Relaxed structures from a DFT study of the aqueous cleavage of the Ga-O bond of Ga(OH)2(H2O)-OGa(OH)2(H2O) (a cluster model of Ga2O3) by acid hydrolysis with H3O⁺; 3 further explicit waters, hydrolysis

They can include metastable forms and fragments. Learned potentials proposed many of the starting structures.

The products' complex (2 Ga, 17 H and 11 O atoms, charge +1, singlet), relaxed in B3LYP-D4 in a continuum of water:
30
pbc="F F F"
O 1.149 0.613 1.6
Ga 2.032 -0.213 0.176
O 3.834 -0.496 -0.033
O 2.185 1.55 -0.837
O 0.837 -0.93 -1.179
Ga -1.4 1.898 -0.732
O 0.073 3.025 -0.728
O -3.078 2.599 -0.926
O -1.299 0.958 0.959
O 1.796 -2.073 1.175
O -1.055 0.559 -1.97
O -0.485 -2.903 0.064
O -2.592 -1.395 0.953
H 1.471 1.516 1.741
H 4.09 -1.36 0.319
H 1.37 2.164 -0.799
H 2.452 1.481 -1.768
H 0.074 3.67 -0.005
H -3.22 3.364 -0.348
H -0.325 0.788 1.257
H -1.79 0.09 0.985
H 1.809 -1.967 2.141
H 0.335 -1.735 -0.882
H 0.94 -2.524 0.953
H 0.116 -0.286 -1.546
H -0.969 0.889 -2.877
H -0.722 -3.792 -0.241
H -1.313 -2.473 0.389
H -2.967 -1.645 1.814
H -3.349 -1.371 0.345

The reactants' complex (2 Ga, 17 H and 11 O atoms, charge +1, singlet), relaxed in B3LYP-D4 in a continuum of water:
30
pbc="F F F"
O -1.184 -3.784 1.025
Ga -1.123 -1.967 0.849
O -0.707 -0.93 2.348
O -2.568 -1.232 -0.055
O 0.317 -1.34 -0.256
Ga 0.581 0.547 -0.789
O -0.237 1.241 0.972
O 2.347 0.543 0.24
O 0.806 2.276 -1.496
O 1.564 -0.247 -2.444
O -1.246 0.384 -1.653
O -1.707 3.034 -1.951
O 2.015 -0.747 2.499
H -0.582 -4.098 1.717
H -1.317 -1.002 3.097
H -3.136 -1.897 -0.471
H -1.033 1.776 0.822
H -0.491 0.517 1.625
H 3.086 0.141 -0.245
H 1.416 2.8 -0.957
H 1.159 -1.78 -0.062
H 1.601 0.362 -3.201
H 2.278 0.055 1.125
H 1.202 -1.084 -2.782
H -1.875 -0.198 -1.121
H -1.657 1.28 -1.761
H -2.098 3.479 -1.184
H -0.733 2.961 -1.748
H 2.289 -0.248 3.283
H 1.032 -0.842 2.573
